First-principles data

## cubic iridium (Ir) (Fm-3m), free-standing 1.16 nm thick (100) film, 6-monolayer film, J ∥ [001], 300 K
PBEsol + non-self-consistent spin-orbit coupling on rescaled r2SCAN geometries results
remark: not checked against measurements
width-normalized ballistic conductance at ΔE_F = -0.2 eV: 22.8 G₀/nm
width-normalized ballistic conductance at ΔE_F = -0.1 eV: 22.5 G₀/nm
width-normalized ballistic conductance at ΔE_F = +0.1 eV: 22.6 G₀/nm
width-normalized ballistic conductance at ΔE_F = +0.2 eV: 22.2 G₀/nm